Computed values

Task: estimate the r2SCAN ΔSCF result for an O atom (of a hydroxyl; neighbours Zn at 2.02 Å (which has 4 O), Zn at 2.12 Å (4 O), In at 2.15 Å (5 O); H at 0.978 Å; 0.98 Å from the defect) at interstitial H (charge +1; as a hydroxyl; nearest metals Zn at 2.3 Å, Zn at 2.4 Å, In at 2.6 Å, Zn at 2.7 Å and Ga at 2.9 Å) in low-density a-InGaZnO4 model with ρ = 4.75 g·cm⁻³ (remark: a learned potential made the glass; without the cell's charged background, about 0.2 eV higher per unit of positive charge).
Answer: core-level O 1s binding-energy shift (relative to its element's mean in the defect-free film) 1.75 eV

Task: estimate the rev-vdW-DF2 result for the reaction AlH2Cl* → AlHCl* + H* on Cu(111) (remark: this method missed its lab check).
Answer: activation barrier from the adsorbed reactant 0.04 eV and energy of the transition state relative to the gas-phase reactant -1.58 eV